DFT results

[PBEsol] tetragonal PbSn8Si (space group I-4, tetragonal), keeping the Sn8GeSi lattice (remark: without LO-TO splitting): top zone-centre optical mode = 334 cm-1